Crystal & Symmetry & System & Theory & Remark & ΔEf [eV] \\
\hline
MnCoAl12 & #38 & neutral V_Al defect (next to 9 Al and 2 Mn), 28-atom supercell, elemental reference states & SevenNet-l3i5 (machine-learned potential) & - & 1.45 \\
Ni3Cu2Al & #147 & neutral V_Al defect, 36-atom supercell, elemental reference states & DFT (PBEsol) & - & 3.73 \\
ordered PbS0.375Se0.375Te0.25 & #6 & neutral V_Pb defect (site 3 of 8), 32-atom supercell, elemental reference states & DFT-LDA & doubtful: it includes the strain energy of another functional's geometry & 2.17 \\
Y2Ir3Zn & #166 & neutral V_Ir defect, 24-atom supercell, elemental reference states & BLYP & doubtful: it includes the strain energy of another functional's geometry & 1.84 \\